{"compound": "MnPt6Zn5", "space_group": "Cmmm, #65", "system": "(010) facet, 18.1 Å thick", "method": "PBEsol", "remark": "not the ground state", "average DOS within approximately ±0.2 eV of the Fermi level [states/eV per atom]": 0.334, "spin polarisation of the electronic states near the Fermi level [%]": -7.48, "maximum local spin moment [Bohr magnetons]": 3.786}
{"compound": "orthorhombic strontium stannate", "space_group": "Pnma, #62", "system": "In_Sn, 25% In substitution", "method": "DSH", "remark": "doubtful", "net spin magnetisation per cell [Bohr magnetons]": 0.250, "maximum local spin moment [Bohr magnetons]": 0.069}
{"compound": "TlSe-type KInS2", "system": "(101) facet, 12.6 Å thick", "method": "HSE06", "surface formation energy [J/m²]": 0.47}
{"compound": "GeAs5", "space_group": "C2/m", "method": "RPA@r2SCAN", "remark": "doubtful: it includes the strain energy of another functional's geometry", "ΔE_mix vs. R-3m Ge and R-3m As [meV atom⁻¹]": -27.25}
{"compound": "Zr4VC2N3", "space_group": "Imm2, #44", "system": "neutral C_N (site 3 of 3), 30-atom host supercell, chemical potentials taken from the elemental phases", "method": "PET-OMat-S (machine-learned potential)", "defect formation energy [eV]": 1.76}
{"compound": "V2Ti2O7", "space_group": "P-1, #2", "system": "(010) facet, 10.0 Å thick", "method": "MACE-MPA-0 (machine-learned potential)", "surface formation energy [J/m²]": 0.85}
{"compound": "InGaS2", "space_group": "P63mc, #186", "system": "2D form, layer count 1", "method": "HSE06@PBE", "computed VBM–CBM gap [eV]": 2.83}
{"compound": "RuCo2Ni3Al6", "space_group": "Pmm2", "system": "Cu substituting for Ni (next to 8 Al, 5 Ni and 1 Ru), 1 in 6", "method": "PBEsol", "average DOS within approximately ±0.4 eV of the Fermi level [states/eV per atom]": 0.450, "spin polarisation of the electronic states near the Fermi level [%]": 1.52, "net spin magnetisation per cell [Bohr magnetons]": 1.316, "maximum local spin moment [Bohr magnetons]": 0.397}
{"compound": "Cs4CrTe4", "space_group": "I-42m, #121", "method": "GAM", "hole effective mass (harmonic mean over directions) [m0]": 2.324, "maximum local spin moment [Bohr magnetons]": 2.885}
{"compound": "RbCuTe3", "space_group": "C2/c, #15", "system": "(001) facet, 15.4 Å thick", "method": "r2SCAN", "average DOS within approximately ±0.2 eV of the Fermi level [states/eV per atom]": 0.359}
{"compound": "Cu2GeTe3 (copper germanium telluride)", "space_group": "Cm, #8", "method": "r2SCAN", "remark": "doubtful: a label or description may not fit the structure that was computed", "cell parameter a [Å]": 7.315}
{"compound": "CrGaSe3", "space_group": "P21/m, #11", "system": "2D form, N = 2 layers", "method": "LDA", "E_vac − E_VBM [eV]": 5.67}
{"compound": "In6N3PAs2", "space_group": "Cm, #8", "method": "HSE06", "computed E_gap (HOMO-LUMO) [eV]": 0.000}
{"compound": "NbFe2Te3", "space_group": "P21/m, #11", "system": "2D form, N = 2 layers", "method": "HSE06", "average DOS within approximately ±0.2 eV of the Fermi level [states/eV per atom]": 0.154, "spin polarisation of the electronic states near the Fermi level [%]": -30.34, "maximum local spin moment [Bohr magnetons]": 3.160}
{"compound": "Ca2InGaPN", "space_group": "Imm2, #44", "method": "r2SCAN", "computed VBM–CBM gap [eV]": 0.00}
{"compound": "MgSeO4", "space_group": "I-4", "system": "As substituting for O, 1 in 16", "method": "PBEsol", "net spin magnetisation per cell [Bohr magnetons]": 1, "maximum local spin moment [Bohr magnetons]": 0.395}
{"compound": "MgCo3Al2", "space_group": "P4/mmm, #123", "system": "(110) facet, 6.1 Å thick", "method": "LDA", "remark": "doubtful: it includes the strain energy of another functional's geometry", "surface formation energy [J/m²]": 2.55}
{"compound": "Al4C2SSe", "space_group": "I-4", "system": "Cl substituting for Se, 1 in 8", "method": "HSE06", "substitution energy E_sub [eV]": 1.10}
{"compound": "Hf3Zr2Nb2N7", "space_group": "R3m, #160", "method": "r2SCAN", "E_f [eV/atom]": -1.70}
{"compound": "Hf5Cu3", "space_group": "P4/mmm", "system": "neutral Cu vacancy (13-fold site), 32-atom cell, Hf-rich", "method": "PET-OMat-S (machine-learned potential)", "defect formation energy [eV]": 0.96}
{"compound": "Cs4TeHI", "space_group": "I4mm", "system": "(100) surface, 11.3 Å film", "method": "WC", "remark": "doubtful", "computed VBM–CBM gap [eV]": 1.93}
{"compound": "Zn8S3Te5", "space_group": "Pm, #6", "system": "Al_Zn (site 6 of 8), on 1 of 16 sublattice sites", "method": "r2SCAN+rVV10", "computed widest band gap in the vicinity of the Fermi level [eV]": 1.121, "computed E_gap (HOMO-LUMO) [eV]": 0.000}
{"compound": "Fe2Ni3Pt4", "space_group": "Fmm2, #42", "method": "PET-OMat-S (machine-learned potential)", "cell volume per atom [A^3/atom]": 13.3}
{"compound": "cubic copper(I) nitride", "system": "Ir_Cu, on 1 of 24 sublattice sites", "method": "BEEF-vdW", "substitution energy E_sub [eV]": 1.73}